Computed values

formula; space group; case; method; remark; result
tetragonal HfSiO4 (hafnium(IV) silicate); I4_1/amd, #141; point defect Al_Si; HSE06; further charges may be stable; "acceptor level (0/-) above Ev 0.66 eV; acceptor level (0/-) below Ec 6.57 eV"
hexagonal CuEuP; P6_3/mmc, #194; -; r²SCAN; -; net spin moment 2.3 Bohr magnetons per atom
cubic TiW7(100) surface; Im-3m, #229; terminated by TiW3 over 4 W; r²SCAN; -; electron work function 3.9 eV
tetragonal La3N3Pt2Si2(112) surface; I4/mmm, #139; terminated by Si over LaN; r²SCAN; -; outward relaxation of surface Si atoms relative to the slab center 0.03 Å
orthorhombic Ba2IrSr; Immm, #71; -; r²SCAN+rVV10; -; "exfoliation energy 29.9 meV/Å²; exfoliation energy per atom 203 meV per atom; monolayer density of states at the Fermi level 0.32 per eV per atom; monolayer work function 2.22 eV; single-layer thickness (outermost atoms, center to center) 4.00 Å"
tetragonal CaCrO4 (calcium chromate(VI)); I4_1/amd, #141; point defect C_O; r²SCAN with HSE06 band edges; further charges may be stable; "ZPL position for electron capture by a center of charge +2 1.92 eV; E_rel (e⁻ capture at q = +2) 0.68 eV; mean phonon energy ħω for electron capture at q = +2 86 meV; lower bound on the HR factor for electron capture at charge +2 7.9; classical electron capture barrier for charge state +2 0.56 eV; peak emission energy Eem for electron capture at charge +2 (if radiative) 1.23 eV"
CaGeO3 wollastonite; P-1; (010) surface, ending in Ge over CaO; r²SCAN; -; "occupied surface-state energy relative to the VBM 0.49 eV; energy of the lowest unoccupied surface state below the CBM 0.52 eV; tensile surface stress τ averaged over in-plane directions 0.4 N/m"
Sc6SiTe5; C2/m; (131) surface, ending in Sc over Sc4SiTe5; r²SCAN; -; surface energy σ 0.5 J/m2
rhombohedral Ba2C6MgN6O6; R-3, #148; point defect V_N; r²SCAN with HSE06 band edges; further charges may be stable; "number of unpaired spins in charge state +1 0.00; number of unpaired spins in charge state 0 1; number of unpaired spins in charge state -1 0.00"
LaNi2AsN; Cmcm; neutral La vacancy, La-rich; r²SCAN; -; ΔEf 5.5 eV
beta-osmium tetraphosphide(22-1) surface; -; terminated by 2 P over Os3P8, from the bulk band edges; r²SCAN; -; electron affinity 3.9 eV
triclinic Al2Fe3Si3; P-1, #2; point defect P_Si, Wyckoff 2i, x = 0.18, y = 0.98, z = 0.89, growth conditions giving the defect its lowest formation energy; r²SCAN with HSE06 band edges; -; ΔHf (EF = E_VBM + Eg/2) 1.16 eV
galena (PbS); Fm-3m; interstitial Pb, in the growth that favours it most; r²SCAN+rVV10 with HSE06 band edges; further charges may be stable; ΔHf (EF = E_VBM + Eg/2) 2.20 eV
4H-carborundum; P6_3mc, #186; point defect Ba_Si, 2a site at (0, 0, 0); r²SCAN with HSE06 band edges; -; "number of unpaired spins in charge state +1 3; number of unpaired spins in charge state 0 2; number of unpaired spins in charge state -1 1; number of unpaired spins in charge state -2 0.00"
quartz (silicon(IV) oxide); P3_221, #154; C_O–Ga_Si center; PBE0; "C_O–Ga_Si(+3) can rearrange into a lower defect; C_O–Ga_Si(+3) may not be converged; C_O–Ga_Si(+1) has rearranged away from the named sites; C_O–Ga_Si can rearrange into a lower defect; the host may rearrange around C_O–Ga_Si(+3)"; transition level (3+/+) above Ev 2.05 eV
monoclinic HfZrO4 (hafnium zirconate); Pc, #7; Sc_Hf–Sr_Hf center, alloy in an ordered configuration; PBE0; "the host may rearrange around Sc_Hf–Sr_Hf(+2); the host may rearrange around Sc_Hf–Sr_Hf(+1)"; double donor level (2+/+) above Ev 0.78 eV